Simulation summary

* ThCr2Si2-type BaPd2As2 (#139), on the lattice of BaNi2As2: PBEsol D(E_F) 0.862 states/eV per atom